r2SCAN+D4 gives rhombohedral BiSe [No. 160] a bulk modulus of 34 GPa.
r2SCAN predicts that trigonal Zr$_{4}$Au$_{2}$C$_{3}$ [No. 164] has a bulk modulus of 171 GPa.
r2SCAN+U predicts that orthorhombic Ba$_{4}$La$_{2}$Fe$_{3}$GaO$_{12}$F$_{2}$ [No. 51] has a bulk modulus of 121 GPa.
r2SCAN gives Co2Pt5Cu [I4/mmm] a bulk modulus of 234 GPa.
r2SCAN+rVV10 gives monoclinic Ca$_{4}$PBr$_{5}$ [No. 11] a bulk modulus of 25 GPa.
r2SCAN gives triclinic Pd$_{13}$Ge$_{2}$ [No. 2] a bulk modulus of 167 GPa.
r2SCAN gives AlTa3N4 [P63/mmc] a bulk modulus of 341 GPa.
r2SCAN+rVV10 predicts that RbTaMoSe4 [Pmm2] has a bulk modulus of 48 GPa.
r2SCAN predicts that orthorhombic Ca$_{3}$Eu$_{2}$C$_{3}$P$_{2}$ [No. 62] has a bulk modulus of 58 GPa.
r2SCAN predicts that triclinic RbSr$_{2}$La$_{2}$BiCu$_{3}$O$_{10}$ [No. 2] has a bulk modulus of 59 GPa.
r2SCAN gives triclinic Co$_{5}$Ir$_{2}$Pd$_{8}$ [No. 2] a bulk modulus of 196 GPa.
r2SCAN gives Mn6Pd7Ge5 [Imm2] a bulk modulus of 122 GPa.
r2SCAN predicts that tetragonal TiWC [No. 129] has a bulk modulus of 255 GPa.
r2SCAN+rVV10 predicts that tetragonal Hf$_{7}$Pd$_{8}$Sn$_{4}$Sb$_{4}$ [No. 119] has a bulk modulus of 127 GPa.
r2SCAN predicts that MnP-type ZrTe [Pnma] has a bulk modulus of 91 GPa.
r2SCAN predicts that monoclinic ordered Ba$_{0.5}$Sr$_{0.5}$O$_{2}$ [No. 12] has a bulk modulus of 80 GPa.
r2SCAN+rVV10 gives rhombohedral AuScS$_{2}$ [No. 166] a bulk modulus of 73 GPa.
r2SCAN gives tetragonal ZnBeSi$_{2}$N$_{4}$ [No. 82] a bulk modulus of 224 GPa.
r2SCAN predicts that rhombohedral Pd$_{4}$Pb [No. 166] has a bulk modulus of 152 GPa.
r2SCAN gives rhombohedral Ti$_{2}$V$_{2}$Au$_{6}$N$_{3}$ [No. 166] a bulk modulus of 179 GPa.
r2SCAN predicts that BeSiB2N4 [Pmn21] has a bulk modulus of 304 GPa.
r2SCAN gives hexagonal Zn$_{3}$Ga$_{4}$N$_{6}$ [No. 186] a bulk modulus of 175 GPa.
PBEsol gives trigonal Ta$_{3}$W$_{12}$MoN$_{24}$ [No. 162] a bulk modulus of 273 GPa.
r2SCAN predicts that half-Heusler NbIrSn has a bulk modulus of 187 GPa.
PBEsol predicts that monoclinic Zr$_{7}$VFeNi$_{7}$As$_{8}$ [No. 6] has a bulk modulus of 177 GPa.
r2SCAN predicts that ZrIr2Pt [P4/mmm] has a bulk modulus of 276 GPa.
r2SCAN predicts that Tm6YP3S6 [P-31m] has a bulk modulus of 65 GPa.
r2SCAN predicts that BiNiF6 [P-1] has a bulk modulus of 16 GPa.
r2SCAN gives orthorhombic SnGe$_{2}$ [No. 51] a bulk modulus of 58 GPa.
r2SCAN predicts that orthorhombic Li$_{4}$SiO$_{4}$ [No. 63] has a bulk modulus of 98 GPa.
r2SCAN gives orthorhombic MnFe$_{2}$Sn$_{3}$ [No. 65] a bulk modulus of 67 GPa.
r2SCAN+rVV10 predicts that orthorhombic CdZnSeS [No. 24] has a bulk modulus of 66 GPa.